DFT results

Crystal, Symmetry, System, Method, Remark, Result
3C-SiC, F-43m, "Ga migration by the interstitial mechanism, path: the lowest for long-range travel, charge +3", r²SCAN, a rival form or path lies close; not checked against measurements, "activation volume for migration (positive when the barrier increases with pressure) 1.9 Å^3; rate of change of the diffusion barrier with equibiaxial tensile strain in the (001) plane -36 meV/%; lower limit over orientations of the slope of hopping barrier versus tensile strain, uniaxial loading along [110] -61 meV/%; maximum strain derivative of the migration barrier over orientations, uniaxial stress along [110] (tensile strain positive) 22 meV/%"
diamond cubic silicon, "Fd-3m, cubic", "v_Si-mediated C_Si diffusion, path: the lowest for long-range travel, charge 0", DD-r2SCAN, a change of spin could lower the barrier; a rival form or path lies close; the same calculation in r2SCAN missed its lab check, "activation volume for migration (positive when the barrier increases with pressure) 3.0 Å^3; minimum ∂Em/∂ε_biax over orientations, (001) plane, tensile strain positive -139 meV/%; biaxial strain sensitivity of the activation energy for migration, (001) plane, tension positive, signed maximum over orientations 51 meV/%; lower limit over orientations of the slope of hopping barrier versus tensile strain, uniaxial loading along [110] -156 meV/%; maximum strain derivative of the migration barrier over orientations, uniaxial stress along [110] (tensile strain positive) 45 meV/%"